DFT results

compound	symmetry	theory	remark	alloy formation enthalpy from the R3̄m parent compounds Ba₃Ta₂O₈ and Ca₃Ta₂O₈ [meV atom⁻¹]
BaCa₂Ta₂O₈	R3m, no. 160	DFT (PBEsol)	doubtful: the cell and its end members may not have kept one structure	58.80
Ba₂CaTa₂O₈	R3̄m, no. 166	DFT (PBEsol)	doubtful: the cell and its end members may not have kept one structure	50.01